Simulation summary

We ran optB88-vdW//r²SCAN+rVV10 on dicarbonyl(methylcyclopentadienyl)(nitrosyl)molybdenum adsorbed on hydroxylated monoclinic ZrO2(-111), with 4.5 bridging OH per nm² (1.33 nm² cell) (remark: not checked against measurements) and found that its E_ads of the molecule (negative = bound) is -1.08 eV.
We ran RPBE ΔSCF on r²SCAN+rVV10 geometries on an N atom (bonded to N and O, and to Si of the surface) of intact adsorbed N2O on pristine NiSi(010) in the Pnma setting with b as the smallest lattice parameter (adsorbed at an areal density of 0.89/nm²) (remark: not checked against measurements; the thin slab distorts; the surface is metastable, as it has a lower form; at best metastable, as a reacted form is lower; a bond of the surface opens) and found that its core-level N 1s binding-energy shift (relative to N bonded to N and O in gaseous N2O, after adding the adsorbate-free surface's work function) is -8.10 eV.
We ran RPBE-D3//r²SCAN+rVV10 on H₂O adsorbed on fluorinated bixbyite Y₂O₃(111) with 3.1 bridging F per nm² (adsorbed without dissociation, 0.52/nm²) (remark: not checked against measurements) and found that its adsorption energy (negative if bound) is -0.94 eV.
When As on In's site in ZnInGaO4 in R3m (with the pure elements as reservoirs) is calculated with r²SCAN with HSE06 band edges (remark: not checked against measurements), the E_form (E_F at midgap) is 1.16 eV and the thermodynamically stable charge state at E_F = E_VBM + E_g/2 is 2 e.
We ran r²SCAN-D4//ωB97X-D3(BJ) on dissociative electron attachment to gas-phase H₂S₂ yielding H⁻ and HSS (parent molecule: disulfane) (remark: not checked against measurements) and found that its thermochemical onset at 0 K is 2.25 eV.
When H in an interstitial position (Hᵢ) in cubic GaAs (charge -1, C3v symmetry, local vibrational mode: the 2nd highest of 2, a bend or wag of H across its bond to Ga, 2-fold degenerate) is calculated with r2SCAN, the mode kinetic energy fraction on the defect H is 0.99.
When interstitial O at the (9 5̄ 4̄ 3̄)/(3̄ 8 5̄ 7̄) asymmetric grain boundary (77°) of hcp Ru (MLIP stability rank 1/116 (rank 1 most stable), solute coverage 1.09 atoms/nm²) is calculated with r2SCAN (remark: not checked against measurements), the solute segregation energy with respect to the most stable solute site in bulk Ru (negative for attraction) is -2.23 eV.
When a slab model of the monoclinic Hf₀.₅Zr₀.₅O₂ (111) surface (P21/c, free-standing, 5 cation layers) (interleaved Hf and Zr planes, each face modified by 2 replacement(s) of one O with 2 F per 49 Å² cell) is calculated with LDA on r²SCAN+rVV10 geometries (remark: not checked against measurements), the surface energy (mean of both faces, relative to the crystal and free HF and H2O at 0 K) is 0.12 J m-2, the E_form referenced to monoclinic P21/c bulk and free molecular HF and H₂O at 0 K is 37.6 meV per cation, the reaction energy relative to the bare film per O replaced by 2 F, consuming HF and releasing H₂O (negative if favorable) is -2.225 eV and the magnitude of the vacuum potential step across the slab is 0.04 eV.
We ran rev-vdW-DF2 on the band of the O-H stretch of OH bonded to Hf (one mode per cell) at the reacting site after the step (O)2HfCl2* + H2O → (O)2HfCl(OH)* + HCl (earlier: HfCl4 binds at O-H and loses Cl as HCl, then the grafted group loses Cl as HCl to another O-H) on hydroxylated (1̄11) surface of monoclinic HfO₂ with 2.3 terminal OH/nm² and 2.3 bridging OH/nm² (cell covering 1.3 square nanometres) (remark: such values missed their lab check in r2SCAN+rVV10; the product may have lower forms) and found that its harmonic wavenumber is 3682 1/cm.
We ran HSE06 on r²SCAN geometries on an O atom (bonded to 1 In and 2 Ga at 1.79 to 2.16 Å) in amorphous oxide of In and Ga in the atomic ratio 1:5 (non-defective cell, melt-quench realization 1) (remark: such values missed their lab check; a learned potential made the glass) and found that its ¹⁷O quadrupolar coupling constant C_Q is 5.42 MHz.
When the polar Pca2₁ phase of ZrO₂ with 3.12 cat.% Ba and compensating vacancies on 1.56% of O sites (Zr₃₁BaO₆₃ SQS supercell, one configuration, matched to the polar phase's (001) plane at -2% biaxial strain, own lowest-energy orientation) is calculated with HSE06 on r²SCAN+rVV10 geometries (remark: not checked against measurements), the theoretical E_g (counting any defect levels) is 5.33 eV.
When a surface N atom (bonded to 2 H and Si, and to Ga of the adsorbate; donating an H bond to N; level with the adsorbate-free surface's top heavy atom) beside intact adsorbed GaMe3 on β-Si3N4(0001) with 6.0 NH2 and 6.0 NH per nm² (coverage 0.67 per nm²) is calculated with r²SCAN ΔSCF on r²SCAN+rVV10 geometries (remark: its lab check passed, but had no case like this), the N 1s BE (vs. E_vac of the adsorbate-free surface, one-point calibration to experiment) is 402.54 eV, the XPS chemical shift of N 1s from the substrate component is 2.12 eV, the initial-state part of BE(N 1s) − BE(substrate N 1s) is 1.47 eV and the final-state (screening) contribution to the N 1s binding energy shift from the substrate line is 0.65 eV.